DFT-PBEsol run on Au2GaMg (space group Fm-3m) finished: lowest zone-center optical phonon frequency (negative if imaginary) = 71.37 cm^-1
DFT (r2SCAN) run on Cu2MgY (space group Fm-3m) finished: lowest zone-center optical phonon frequency (negative if imaginary) = 79.91 cm^-1
PET-OMAD-S (machine-learned potential) run on BeCu2GeSe4 (space group I-42m) finished: lowest zone-center optical phonon frequency (negative if imaginary) = 83.77 cm^-1
DFT-PBEsol run on Pb4SnSeTe4 (space group I4/mmm) finished: lowest zone-center optical phonon frequency (negative if imaginary) = -74.64 cm^-1, strong optical absorption onset E_onset at 10 μm⁻¹ = 1.028 eV, reflectance (589 nm) = 70.00 %, n(589 nm) = 4.974, extinction coefficient at 589 nm = 5.536, n(193 nm) = 1.363
MACE-MPA-0 (machine-learned potential) run on Al2O2ScY5 (space group Amm2) finished: lowest zone-center optical phonon frequency (negative if imaginary) = 71.82 cm^-1
PET-OMat-S (machine-learned potential) run on Ca2CsKSb2 (space group P4mm) finished: lowest zone-center optical phonon frequency (negative if imaginary) = 44.24 cm^-1
vdW-DF-C09 run on CsPbSb (space group P63mc) finished: lowest zone-center optical phonon frequency (negative if imaginary) = 27.71 cm^-1
DFT-PBEsol run on As4Ca3Hg2 (space group C2/m) finished: lowest zone-center optical phonon frequency (negative if imaginary) = 45.63 cm^-1